First-principles data

[r2SCAN+rVV10 with HSE06 band edges] 2D heterostructure MgI2/ZrS2 (remark: this method failed a lab check: barrier for holes): ΔEv (ZrS2 relative to MgI2) = -0.223 eV
[r2SCAN+rVV10 with HSE06 band edges] 2D heterostructure PtSeS/WSe2 (remark: this method failed a lab check: barrier for holes): ΔEv (WSe2 relative to PtSeS) = 1.36 eV
[r2SCAN+rVV10 with HSE06 band edges] 2D heterostructure PdS2/WSe2 (remark: this method failed a lab check: barrier for holes): ΔEv (WSe2 relative to PdS2) = 0.955 eV
[r2SCAN+rVV10 with HSE06 band edges] 2D heterostructure MoSi2N4/SnS (remark: this method failed a lab check: barrier for holes): ΔEv (SnS relative to MoSi2N4) = 0.981 eV
[r2SCAN+rVV10 with HSE06 band edges] 2D heterostructure SnSe2/WSeTe (remark: unreliable, as it has next to no gap; this method failed a lab check: barrier for holes): ΔEv (WSeTe relative to SnSe2) = 1.48 eV
[r2SCAN+rVV10 with HSE06 band edges] 2D heterostructure MoSSe/In2Se3-tet (remark: this method failed a lab check: barrier for holes): ΔEv (In2Se3-tet relative to MoSSe) = 0.0918 eV
[r2SCAN+rVV10 with HSE06 band edges] 2D heterostructure PtSeTe/ZrSSe (remark: unreliable, as it has next to no gap; this method failed a lab check: barrier for holes): ΔEv (ZrSSe relative to PtSeTe) = -1.21 eV
[r2SCAN+rVV10 with HSE06 band edges] 2D heterostructure SrFI/WSTe (remark: this method failed a lab check: barrier for holes): ΔEv (WSTe relative to SrFI) = 2.62 eV
[r2SCAN+rVV10 with HSE06 band edges] 2D heterostructure MoS2/In2Se3-tet (remark: this method failed a lab check: barrier for holes): ΔEv (In2Se3-tet relative to MoS2) = 0.747 eV
[r2SCAN+rVV10 with HSE06 band edges] SnSe2 on MoS2 (remark: this method failed a lab check: barrier for holes): ΔEv (MoS2 relative to SnSe2) = 0.271 eV
[r2SCAN+rVV10 with HSE06 band edges] BiClTe on PtS2 (remark: this method failed a lab check: barrier for holes): ΔEv (PtS2 relative to BiClTe) = -0.866 eV
[r2SCAN+rVV10 with HSE06 band edges] 2D heterostructure BiClTe/BiOI (remark: this method failed a lab check: barrier for holes): ΔEv (BiOI relative to BiClTe) = -0.881 eV
[r2SCAN+rVV10 with HSE06 band edges] 2D heterostructure Mg(OH)2/HfNI (remark: this method failed a lab check: barrier for holes): ΔEv (HfNI relative to Mg(OH)2) = 0.472 eV
[r2SCAN+rVV10 with HSE06 band edges] 2D heterostructure WSe2/MoTe2 (remark: this method failed a lab check: barrier for holes): ΔEv (MoTe2 relative to WSe2) = 0.123 eV
[r2SCAN+rVV10 with HSE06 band edges] 2D heterostructure BiOCl/ZrS2 (remark: this method failed a lab check: barrier for holes): ΔEv (ZrS2 relative to BiOCl) = 1.17 eV
[r2SCAN+rVV10 with HSE06 band edges] 2D heterostructure Ca(OH)2/HfS2 (remark: this method failed a lab check: barrier for holes): ΔEv (HfS2 relative to Ca(OH)2) = -0.693 eV
[r2SCAN+rVV10 with HSE06 band edges] 2D heterostructure PtS2/WSe2 (remark: this method failed a lab check: barrier for holes): ΔEv (WSe2 relative to PtS2) = 1.62 eV
[r2SCAN+rVV10 with HSE06 band edges] ZrSe2 on PtSSe (remark: this method failed a lab check: barrier for holes): ΔEv (PtSSe relative to ZrSe2) = -0.0734 eV
[r2SCAN+rVV10 with HSE06 band edges] 2D heterostructure GaSe/SnS (remark: this method failed a lab check: barrier for holes): ΔEv (SnS relative to GaSe) = 1.27 eV
[r2SCAN+rVV10 with HSE06 band edges] LaOCl on GaTe (remark: this method failed a lab check: barrier for holes): ΔEv (GaTe relative to LaOCl) = 2.45 eV
[r2SCAN+rVV10 with HSE06 band edges] 2D heterostructure MgI2/GaGeTe (remark: this method failed a lab check: barrier for holes): ΔEv (GaGeTe relative to MgI2) = 1.48 eV
[r2SCAN+rVV10 with HSE06 band edges] GaS on Bi2Se3 (remark: this method failed a lab check: barrier for holes): ΔEv (Bi2Se3 relative to GaS) = 0.517 eV
[r2SCAN+rVV10 with HSE06 band edges] BiOCl on GeH (remark: this method failed a lab check: barrier for holes): ΔEv (GeH relative to BiOCl) = 3.06 eV
[r2SCAN+rVV10 with HSE06 band edges] CH on InSe (remark: this method failed a lab check: barrier for holes): ΔEv (InSe relative to CH) = -1.07 eV